* Sc2IrCo (#123), V_Sc^{×}, 32 atoms per supercell, pure elements as reference: GGA-PBEsol formation energy E_f 4.20 eV
* HfFeCo4 (#216), Fe_Hf^{×}, 24-atom simulation cell: r²SCAN density of states N(E) averaged over approximately E_F ± 0.4 eV 0.910 states/eV per atom, spin polarization near the Fermi level -60.79 %, total magnetization of the cell 39.45 μ_B, largest local spin magnetic moment μ_spin 3.127 μ_B
* Ag2AsS3 (#8), Te_S (next to 2 Ag and 2 As), 1 out of 15: r²SCAN (remark: doubtful: the cells may differ in a second way, such as a distortion that only some of them made, so their differences needn't come from the stated change) substitutional energy 0.22 eV
* SnGe4Si (#119): HSE average volume per atom 24.2 A^3/atom
* PtSbTe (#198): r²SCAN formation energy -0.43 eV per atom
* AlB2As3 (#119), Ge_Al, 1 out of 9: DFT-LDA calculated width of the largest electronic gap close to E_F 0.284 eV, calculated ε(lowest unoccupied) − ε(highest occupied) 0.000 eV
* SrCaAuAg, (110) surface slab, thickness ~8 Å, Zn replacing the outermost Ag atoms: PBEsol+D3(BJ) density of states N(E) averaged over approximately E_F ± 0.2 eV 0.847 states/eV per atom
* Ga7P5As2 (#44), Pb_Ga (site 4 of 4), 1 out of 14: r²SCAN calculated width of the largest electronic gap close to E_F 0.663 eV, calculated ε(lowest unoccupied) − ε(highest occupied) 0.000 eV
* ScZnIn2 (#63), (001) surface, 5.0 Å thick film: HSE (remark: doubtful: it includes the strain energy of another functional's geometry) surface formation energy 0.72 J/m²
* CaAl2O4 (#11), Sc_Ca, 1 out of 4: PBEsol+SOC total magnetization of the cell 1 μ_B, largest local spin magnetic moment μ_spin 0.601 μ_B, maximum absolute m_orb over all atomic sites 0.007 μ_B
* K5Rb3Th2Se8 (#1): r²SCAN formation energy -1.61 eV per atom
* Zn6S5Se (#5), Se_i^{×}, 36 atoms per supercell, pure elements as reference: r2SCAN+D4 (remark: doubtful: it includes the strain energy of another functional's geometry) formation energy E_f 2.45 eV
* Sr2Ca2SbBiO (#107), As_Bi, 1 out of 5: r2SCAN+D4 substitutional energy -0.60 eV
* TaIrZn2 (#216), (110) surface, 10.9 Å thick film: r²SCAN surface formation energy 2.03 J/m²
* Ca2Pt3CuGa4 (#115), Ga_Pt^{×} (4-fold site), 30-atom simulation cell: r2SCAN-L density of states N(E) averaged over approximately E_F ± 0.4 eV 0.450 states/eV per atom
* Au3Ag2In2 (#12), (001) surface, 13.2 Å thick film: DFT-LDA density of states N(E) averaged over approximately E_F ± 0.2 eV 0.303 states/eV per atom
* RbInPo (Cmcm), (001) surface, 11.0 Å film: TM E_vac − E_CBM 2.78 eV
* Sr2OsO6 (#147), V_Sr^{×}, 27-atom simulation cell: HSE calculated width of the largest electronic gap close to E_F 1.998 eV, calculated ε(lowest unoccupied) − ε(highest occupied) 1.998 eV
* Zr2TiPdTe8, Ti_Zr^{×} (site 2 of 2) in a sheet, 36 atoms per supercell, pure elements as reference: r²SCAN formation energy E_f 0.70 eV
* CrAlSe3 (Cmc21): rVV10 lowest zone-centre optic mode frequency (negative when imaginary) 54.34 cm^-1
* Cd4HgS2Se3 (#8): GGA-PBEsol harmonic average of the effective mass of holes over crystal directions 0.127 m0, alloy formation enthalpy from the Cm parent compounds Cd5S2Se3 and Hg5S2Se3 3.416 meV per atom
* In2SnBr2I2 (#2), Sn_In^{×}, 35 atoms per supercell, pure elements as reference: PET-OMat-S (machine-learned potential) formation energy E_f 0.78 eV
* Mg4CuIn (C2/c): WC density of states N(E) averaged over approximately E_F ± 0.4 eV 0.371 states/eV per atom
* Ba3RuFe2O9 (P-3m1): GGA-PBEsol magnetic moment per atom 0.65 μ_B/atom
* LaPtPdIn (P63mc): r2SCAN+SOC formation energy -0.94 eV per atom
* Rh3CuAl4 (#47), Al_Rh^{×} (site 1 of 2), 32-atom simulation cell: HSE density of states N(E) averaged over approximately E_F ± 0.4 eV 0.273 states/eV per atom
* monteponite (CdO), Ni_Cd, 1 out of 16: r2SCAN+rVV10 spin polarization near the Fermi level -3.87 %, total magnetization of the cell 2.003 μ_B, largest local spin magnetic moment μ_spin 1.676 μ_B
* SrAgZnSi2 (#119): MACE-MPA-0 (machine-learned potential) average volume per atom 20.0 A^3/atom
* BaCoF6 (#166), (11-20) surface, 10.9 Å thick film: r²SCAN ionization energy 8.70 eV
* Sc2CoSiGe (#12): r²SCAN unit cell dimension a 9.899 Å, b-axis lattice constant 3.950 Å, unit-cell edge length c 9.538 Å, volumetric mass density 5.074 g/cm^3, mean nearest-neighbor separation 2.481 Å, conventional-cell β 118.8 deg
* Mg2MnIr5B2 (P4/mbm), neutral Mn-on-Mg antisite, 40-atom cell, from the pure elements: PET-OMat-S (machine-learned potential) (remark: not the ground state) formation energy E_f 1.10 eV
* MgHf3Pd4 (#123), Hf_Pd^{×}, 32-atom simulation cell: r2SCAN+rVV10 density of states N(E) averaged over approximately E_F ± 0.4 eV 0.773 states/eV per atom